DFT results

r2SCAN run on Nb₃Ir in Pm3̄n, cubic, Ta on the Nb site, 1 in 24 finished: ΔE_sub = -0.07 eV
EAM (force field) run on Co₄NiCu₂ in C2/m, monoclinic finished: cell volume per atom = 11.3 Å3/atom
r2SCAN run on SrTiN₂ in P4/nmm, tetragonal, (100) face, 13.5 Å film finished: VBM depth below vacuum = 3.55 eV
PET-OMat-S (machine-learned potential) run on Sc4Ni4Ga3Si in P2/m finished: aggregate shear-wave velocity V_S = 3.274 km s⁻¹, elastic Debye temperature θ_D = 438.4 K
PET-OMAD-S (machine-learned potential) run on In₇As₂Sb₅ in C2/m, monoclinic, Ge on the As site, 1 in 6 (remark: doubtful) finished: ΔE_sub = 0.56 eV
HSE06 run on GST-427 in R3̄m, rhombohedral, neutral Ge vacancy defect (site 2 of 2), 52-atom cell finished: calculated largest E_g near the Fermi energy = 0.568 eV, calculated gap between the highest occupied and lowest unoccupied levels = 0.000 eV
PBEsol run on YCu₃P₂ in P1̄, triclinic, neutral Y vacancy defect, 24-atom cell finished: mean outward relaxation of the nearest neighbours around the defect = -0.021 Å, largest displacement magnitude among host-lattice atoms = 0.080 Å
vdW-DF-C09 run on Ti2BiSb in P21 finished: D(E) averaged from about 0.4 eV below to about 0.4 eV above E_F = 0.683 states/eV per atom